Compound  Symmetry  Method  Result
2H-NbSe2  -  rVV10  D(E) averaged from about 0.2 eV below to about 0.2 eV above E_F 1.012 states/eV per atom
BSi2Bi  I-42d  r²SCAN  D(E) averaged from about 0.2 eV below to about 0.2 eV above E_F 0.121 states/eV per atom; polycrystalline shear modulus in the Voigt-Reuss-Hill approximation 60.44 GPa; aggregate Young's modulus Y (VRH) 147.6 GPa; single-crystal elastic constant C11 156.3 GPa; single-crystal elastic constant C12 50.13 GPa; single-crystal elastic constant C13 60.64 GPa